Calculated properties

1. amorphous InGaZnO4 film surface with an areal OH density of 6.9/nm², reaction aniline → NHPh* + H* (by N-H scission), 10 Pa gas pressure, 1.16 nm² cell: transition-state theory on HSE06-D3(BJ)//r2SCAN+rVV10 (remark: r2SCAN+rVV10 missed its lab check on sticking probabilities; one patch of a glass that a learned potential made; the product can fall back, so it assumes a further step that takes 1 s; the slab has a lower form; with estimated vibrations) log₁₀ of the net reaction rate per surface site (s⁻¹) at 150 °C, side reactions ignored 0.6, log₁₀ of the net reaction rate per surface site (s⁻¹) at 250 °C, side reactions ignored -2.2, log₁₀ of the net reaction rate per surface site (s⁻¹) at 350 °C, side reactions ignored -4.1, log₁₀ of the net reaction rate per surface site (s⁻¹) at 450 °C, side reactions ignored -5.4
2. gaseous RhCp(CO)2⁺, doublet, cation of: dicarbonyl(cyclopentadienyl)rhodium: ωB97X-D3(BJ) ZPE 2.775 eV
3. F-covered W(110) (3.5 F atoms per nm² on the terrace), etch step *WF4 + *F → WF5(g) (the W is an adatom, and takes F from the terrace), 1.13 nm² surface cell: r2SCAN+rVV10 (remark: the reference surface isn't in its lowest form; the surface rearranged as it relaxed) ΔZPE‡ 0.02 eV
4. diamond-cubic germanium (Fd-3m), substitutional selenium atom, N↑ − N↓ equivalent to 1 μB at q = +1 and 0 μB at q = 0: r2SCAN (remark: depends on the cell's size; such barriers missed their lab check, and real ones can be far lower) non-radiative electron-capture barrier by Marcus theory, starting from charge state +1 0.95 eV, classical h⁺ capture barrier (CCD curve crossing, q_initial = 0) 1.33 eV
5. O-site Cl in amorphous In-Zn mixed oxide ([In]:[Zn] = 2:1), site-averaged, Fermi level at the conduction band minimum (n-type limit), ½Cl2 and ½O2 references: HSE06 (remark: a learned potential made the glass; not checked against measurements; the sites that gave a value needn't be typical; some sites trap no further electrons; some of its traps are shallow in r2SCAN, and may ionise in a larger cell) formation energy of the defect in the -1 charge state 3.02 eV
6. wurtzite Al0.67Sc0.33N with Zn on 4.17% of the cation sites and Si on 4.17% of the cation sites, stress-free, one quasi-random Al28Sc16Si2Zn2N48 cell, single domain: HSE06 (remark: the same calculation in r2SCAN+rVV10 missed its lab check) piezo coefficient d33 21.9 pm/V, piezo coefficient d31 -7.9 pm/V, piezo coefficient d15 -2.5 pm/V, effective piezoelectric coefficient d33,f of a clamped film along c 11.83 pm/V
7. α-moly disilicide, vanadium replacing molybdenum: PBEsol (remark: not checked against measurements) trace of the relaxation volume tensor -2.5 Å³, rate of change of formation energy with (001) in-plane biaxial tensile strain 83 meV/%, formation energy change per unit tensile strain under [100] uniaxial stress 31 meV/%
8. otherwise H-covered Si(001)-2×1, reaction SiH3CH3(g) → SiH3* + CH3* (dissociative adsorption; SiH3 goes to the Ge atom and CH3 to the Si atom) at the two atoms of one dimer (bare Si and bare Ge), 2.36 nm² cell: transition-state theory on ωB97M-V//r2SCAN+rVV10 with a CCSD(T) cluster correction (remark: r2SCAN+rVV10 missed its lab check on barriers) lg(k/s⁻¹), adsorbed state → TS, at 800 °C 5.1, lg(k/s⁻¹), adsorbed state → TS, at 1000 °C 6.2
9. bare Cu(111), ordered monolayer of the thiol C11H25NS (R-SH → RS* + ½ H2, R = 11-aminoundecyl), 5.21 molecules per nm², 2 per cell: BEEF-vdW on rev-vdW-DF2 geometries (remark: not checked against measurements; without the metal adatoms that real thiolates bind) reaction energy per molecule relative to the uncoated surface and gas-phase molecules (negative = favorable) -1.29 eV
10. amorphous Al2O3 film surface with an areal OH density of 7.2/nm², isopropoxodimethylaluminium adsorbed on a full inhibitor layer of bis(dimethylamino)dimethylsilane (bound by SiMe2(NMe2)2 + H* → SiC4H12N* + C2H7N; 1.8 per nm²), less one molecule per cell,, 1.11 nm² supercell: transition-state theory on r2SCAN+rVV10 (remark: not checked against measurements; one patch of a glass that a learned potential made; the slab has a lower form; with estimated vibrations) activation energy for molecular desorption from the Arrhenius equation at 250 °C 2.36 eV, log10 A (s⁻¹), molecular desorption, 250 °C 20.6, base-10 logarithm of the rate constant for desorption of the intact molecule in s⁻¹ at 150 °C -7.5, base-10 logarithm of the rate constant for desorption of the intact molecule in s⁻¹ at 250 °C -2.1, base-10 logarithm of the rate constant for desorption of the intact molecule in s⁻¹ at 350 °C 1.5
11. isolated Ru adatom on Rh(111) under 1.5% biaxial tensile strain: transition-state theory on r2SCAN+rVV10 with PBEsol's prefactor (remark: not checked against measurements; functionals disagree on its spin; the slab's magnetism may be an artefact; only a scale, as the barrier is under 3 kT) hopping rate per path in the easiest direction at 400 °C 2.3e+11 s⁻¹
12. In2O3 (cubic, Ia-3) with 4.17% H occupancy of the O sublattice (1.9×10²¹ cm⁻³), neutral dopants arranged periodically, fixed undoped r2SCAN cell, without spin-orbit interaction: LAK on r2SCAN geometries (remark: not checked against measurements) Ev(doped) − Ev(undoped) for the lowest sublevel of the split edge -0.100 eV, share of the valence-band-edge spectral weight in the lowest split level 33 %, shift caused by doping in the second lowest of the levels split from the top of the valence band -0.010 eV, spectral weight (SW) of the second lowest of the levels split from the top of the valence band 58 %